Computed values

With r2SCAN, of the electrons alone, we obtain for LiBaP (P-6m2) a refractive index of 2.770 and a birefringence of 0.395.
Calculations on behierite (TaBO$_{4}$) with r2SCAN, of the electrons alone, at long wavelengths yield a refractive index of 2.186 and a birefringence of 0.005.
With r2SCAN, of the electrons alone, at long wavelengths, we obtain for Sn2SeBr2 (R-3m) a refractive index of 2.945 and a birefringence of 0.733.
With r2SCAN, of the electrons alone, at long wavelengths, we obtain for monoclinic Ca$_{4}$Ti$_{3}$GeO$_{12}$ (P2$_{1}$/c, #14) a refractive index of 2.274 and a birefringence of 0.015.
With r2SCAN, of the electrons alone, at long wavelengths, we obtain for monoclinic Na$_{2}$Li$_{4}$Br$_{3}$Cl$_{3}$ (Cm, #8) a refractive index of 1.553 and a birefringence of 0.014.
Calculations on tetragonal LiLuO$_{2}$ (I4$_{1}$/amd, #141) with r2SCAN, of the electrons alone, at long wavelengths yield a refractive index of 1.910 and a birefringence of 0.016.
With PBEsol, of the electrons alone, at long wavelengths, we obtain for tetragonal ordered Sr$_{0.5}$Ca$_{0.5}$ZrO$_{3}$ (P4$_{2}$mc, #105) a refractive index of 2.159 and a birefringence of 0.013.
Calculations on triclinic Ba$_{3}$Hf$_{3}$GeS$_{10}$ (P-1, #2) with r2SCAN, of the electrons alone, at long wavelengths yield a refractive index of 2.708 and a birefringence of 0.109.
Calculations on hexagonal La$_{3}$CuSnS$_{7}$ (P6$_{3}$, #173) with r2SCAN, of the electrons alone, at long wavelengths yield a refractive index of 2.606 and a birefringence of 0.052.
With r2SCAN, of the electrons alone, at long wavelengths, we obtain for orthorhombic K$_{2}$SnO$_{3}$ (Pnma, #62) a refractive index of 1.714 and a birefringence of 0.123.
With r2SCAN, of the electrons alone, at long wavelengths, we obtain for rhombohedral RbSiF$_{5}$ (R32, #155) a refractive index of 1.354 and a birefringence of 0.006.
With r2SCAN, of the electrons alone, at long wavelengths, we obtain for Ca2PdTiO6 (P21/m) a refractive index of 2.950 and a birefringence of 0.265.
Calculations on K2AuNbO4 (Amm2) with r2SCAN, of the electrons alone, at long wavelengths yield a refractive index of 2.180 and a birefringence of 0.361.
Calculations on orthorhombic Tl$_{2}$AgCuS$_{2}$ (Pccm, #49) with r2SCAN, of the electrons alone, at long wavelengths yield a refractive index of 3.501 and a birefringence of 0.540.
With r2SCAN, of the electrons alone, at long wavelengths, we obtain for cubic KNaSiF$_{6}$ (F-43m, #216) a refractive index of 1.340 and a birefringence of 0.000.
Calculations on trigonal LaCuTeSe (P3m1, #156) with r2SCAN, of the electrons alone yield a refractive index of 3.015 and a birefringence of 0.137.